Ti<sub>2</sub>Rh<sub>5</sub>Sn [No. 55]; r²SCAN; calculated VBM–CBM gap 0.00 eV
RbAuInCl<sub>6</sub> [No. 5]; r²SCAN+rVV10; calculated VBM–CBM gap 0.79 eV
Ag2ZnSnTe2S2 [Fmm2]; HSE; calculated VBM–CBM gap 0.19 eV
KSrCrF6 [P-31c]; r²SCAN+U; calculated VBM–CBM gap 4.26 eV
Ac<sub>2</sub>BiN [No. 129]; r²SCAN+rVV10; calculated VBM–CBM gap 0.15 eV
monoclinic RbK2MoS4 [C2]; HSE; calculated VBM–CBM gap 0.29 eV
Cs<sub>2</sub>Rb<sub>4</sub>Au<sub>2</sub>O [No. 139]; HSE; calculated VBM–CBM gap 0.00 eV
C<sub>8</sub>H<sub>10</sub>Br<sub>2</sub>MnN<sub>4</sub>O<sub>2</sub> [No. 15]; HSE; calculated VBM–CBM gap 2.75 eV
rhombohedral UBr2F [R3m]; HSE; calculated VBM–CBM gap 2.25 eV
HfZr<sub>2</sub>Ni<sub>4</sub>Bi<sub>2</sub>Sb<sub>2</sub> [No. 121]; HSE; calculated VBM–CBM gap 0.77 eV
Tl<sub>3</sub>PmEr<sub>2</sub>Se<sub>6</sub> [No. 12]; HSE (remark: 4f levels left out); calculated VBM–CBM gap 1.71 eV
SrWO<sub>2</sub>N [No. 1]; r²SCAN; calculated VBM–CBM gap 0.00 eV
orthorhombic Sr2US4 [Pbam]; HSE; calculated VBM–CBM gap 2.48 eV
PbCuCoF<sub>6</sub> [No. 15]; HSE; calculated VBM–CBM gap 3.39 eV
KLiOsBr<sub>6</sub> [No. 163]; HSE; calculated VBM–CBM gap 1.43 eV
Ba<sub>2</sub>AmTeO<sub>6</sub> [No. 148]; HSE; calculated VBM–CBM gap 1.31 eV